Calculated properties

r2SCAN meta-GGA gives cleavage through a sheet of Hf on Mo sites in the (100) plane of Mo (space group Im-3m) (2.52 Hf per nm² or 1 per 4 primitive cells of the plane, neutral cell, cut between atomic planes 1.58 Å apart) (remark: r2SCAN probably overstates the clean faces' magnetism) a cohesive stress at a rigid separation of 0.25 Å of 29.7 GPa, a cohesive stress at a rigid separation of 0.45 Å of 39.1 GPa, a cohesive stress at a rigid separation of 0.61 Å of 41.0 GPa, a cohesive stress at a rigid separation of 0.65 Å of 40.9 GPa, a cohesive stress at a rigid separation of 0.9 Å of 37.8 GPa and a cohesive stress at a rigid separation of 1.4 Å of 27.2 GPa.
HSE06 hybrid DFT gives N_O + H near the interface of amorphous HfO₂ on amorphous InGa₃Zn₂O₈ (0.6 Å deep in a-InGa₃Zn₂O₈, measured from interface 1) (remark: one site in one model; the passivant doesn't stay bonded at the defect) a net spin moment of the cell at charge +4 of 0.00 Bohr magnetons.
optB88-vdW//rev-vdW-DF2 gives the reaction CH3CH(CH3)NCH* → CH3C(CH3)NCH* + H* on Al-terminated NiAl(100) (remark: the same calculation in rev-vdW-DF2 missed its lab check) an Ea from the adsorbed reactant of 1.05 eV.
optB86b-vdW gives a parallel bilayer of MoSi2N4 sliding from AbBcBbA BcCaCcB to AbBcBbA CaAbAaC stacking (under a vertical pressure of 1 GPa, sites lettered from the bottom, anions in capitals) (remark: the same calculation in r2SCAN+rVV10 missed its lab check) a Frenkel–Kontorova soliton width for a shear wall of 6.36 nm.
LDA on r2SCAN+rVV10 geometries predicts that a free-standing Hf₀.₅Zr₀.₅O₂ slab (parent phase: tetragonal P42/nmc, orientation: (112), cation layers: 8) (Miller indices referred to a 3.6 × 3.6 × 5.2 Å cell, alternating Hf and Zr planes, 1 HCl adsorbed per 37 Å² cell on each surface) (remark: not checked against measurements; it may have no barrier to the lower form; only metastable) has a surface energy (mean of both faces, relative to the crystal and free HCl at 0 K) of 0.70 J/m² and an energy with respect to the bulk monoclinic (P21/c) phase and isolated HCl at 0 K of 285.4 meV per cation.
HSE06 hybrid DFT gives interstitial H near the interfaces of Hf₀.₅Zr₀.₅O₂ on an interfacial SiO₂ layer on Si(001) (amorphous SiO₂ side, 1.3 Å from Si/SiO₂ interface 1 at the upper Si(001) face, +1 charge state bonded to 1 Si, -1 state to 1 Si) (remark: one site in one model; its rebonding leaves an atom further out short of a bond; not converged with the cell's size; its depth differs with its charge; this method missed its lab check) an E(0/-1) − EV, with EV of Si of 0.58 eV, a trap level depth Ec − Et for the 0/-1 transition, relative to Ec of silicon of 0.55 eV, a (0/-1) charge transition level above the a-SiO₂ VBM of 4.45 eV, a thermodynamic transition level (0/-1), energy below the conduction band minimum of amorphous SiO₂ of 3.03 eV, a (0/-1) charge transition level above the a-Hf₀.₅Zr₀.₅O₂ VBM of 3.68 eV and a thermodynamic transition level (0/-1), energy below the conduction band minimum of amorphous Hf₀.₅Zr₀.₅O₂ of 1.62 eV.
r2SCAN meta-GGA predicts that Os migration by the interstitial mechanism in V2N (space group P-31m) has a QTAIM charge of Os in the ground-state configuration of -1.74 e, a μ(Os) in the lowest-energy state of 0 Bohr magnetons, a relaxation volume in the lowest-energy state of 19.6 Å³ and a shortest Os-V distance in the lowest-energy state of 2.17 angstrom.
HSE06 at r2SCAN's lattice predicts that the B_Si-Si_Hf associate in HfSiO₄ (space group No. 141) (charge -1, Cs symmetry, local vibrational mode: the 3rd highest of 3, in a phonon gap) (remark: its lab check passed, but had no case like this) has a harmonic frequency calculated in the 96-atom host supercell with one k-point of 807 cm⁻¹.
RPBE ΔSCF on r2SCAN+rVV10 geometries predicts that a Cl atom (bonded to 3 Ta of the surface) of the adsorbed product of the step SiH2Cl2 → SiH2Cl* + Cl* on pristine Ta(110) (surface concentration Γ = 0.81 nm⁻²) (remark: its lab check passed, but had no case like this; the product may have lower forms) has an EB(Cl 2p3/2) (EF = 0, calibrated to one experimental line) of 199.74 eV.
r2SCAN+rVV10 gives polar o-Hf₀.₅Zr₀.₅O₂ with 6.25% of the cations replaced by Lu and 1.56% of the O sites left vacant as compensation ((111) film, 0% biaxial strain, Hf₁₅Zr₁₅Lu₂O₆₃ SQS cell, homogeneous polarization switching via Pbcm with O crossing the cation planes) (remark: not checked against measurements) a transition-state energy for polarization switching, relative to the initial polar state of 153.3 meV per formula unit, an end-point energy difference of the switching path (final minus initial) at fixed dopant arrangement of 3.1 meV per formula unit, a ½ΔP on switching, c-axis component of 66.5 μC/cm² and a spontaneous polarization along the film normal of 38.7 μC/cm².
transition-state theory on rev-vdW-DF2 gives a single Zn adatom on clean TiC(100) (remark: the same calculation in r2SCAN+rVV10 missed its lab check on barriers; the prefactor is assumed, and may be tenfold off) a jump rate per path along the easiest diffusion direction at 25 °C of 1.9e+11 s⁻¹.
one-shot HSE06 on r2SCAN+rVV10 orbitals and geometries predicts that a slab model of the antipolar orthorhombic Pbca HfO₂ (100) surface (free-standing, 6 cation layers) (10.0 × 5.2 × 5.0 Å cell setting, each surface with 1 × (2 N in place of 3 O) per 26 Å² cell) (remark: not checked against measurements; the bare film is only metastable) has an energy to replace 3 O of the bare film with 2 N, using NH₃ and producing H₂O (negative if favored) of 4.556 eV and an ionization energy shift with respect to the bare film (referenced to the bulk band edge, average of both faces) of -0.30 eV.
HSE06 hybrid DFT predicts that Pt on Sn's site in rutile SnO2 (space group P42/mnm) (net spin 1 μB at charge +1 and 0 μB at charge 0) (remark: such energies were too low in their lab check) has a vertical luminescence energy for conduction-band electron capture, initial defect charge +1 of 1.31 eV, a vertical optical ionization energy, electron to the conduction band, initial charge state 0 of 2.72 eV, a vertical emission energy for recombination of a valence band hole with the defect in charge state 0 of 0.14 eV and a vertical photoionisation energy for hole release from charge state +1 of 1.55 eV.
r2SCAN+rVV10 predicts that t-phase Hf₀.₅Zr₀.₅O₂ (space group P42/nmc) with 6.25 cation% Ba and 12.5 cation% Nb (0 GPa, Hf₁₃Zr₁₃Nb₄Ba₂O₆₄ quasirandom supercell, single configuration) (remark: the tetragonal cell is distorted, and is tetragonal only on average) has a volumetric mass density of 7.708 g/cc.
DFT (PBEsol) gives the band of the Si-O stretch of OH bonded to Si (mixed with the motion of the slab's own bonds; the higher in wavenumber of 2 such; 2 modes per cell) at the reacting site after the step O-SiMe3* + HfCl4 → O-HfCl3* + SiMe3Cl (earlier: SiMe3(NMe2) binds at O-H and loses NMe2 as HNMe2) on (101)-oriented alpha-cristobalite SiO₂ with 4.9 Q3 Si-OH surface sites per nm² (in-plane cell area of 1.6 nm²) (remark: not checked against measurements; the product may have lower forms; rough, from few k-points) an IIR per cell (in-plane, x + y) of 170 km/mol.
PBEsol ΔSCF on r2SCAN geometries predicts that the F_N-Zn_Ga associate in wurtzite GaN (charge -1, atom: F with 2 Ga at 1.89 to 2.14 Å and 1 Zn at 2.08 Å, part of the defect) (remark: such values missed their lab check, which had only other elements) has a F 1s BE shift referenced to the fluorine-on-nitrogen defect with charge +2 of -2.51 eV.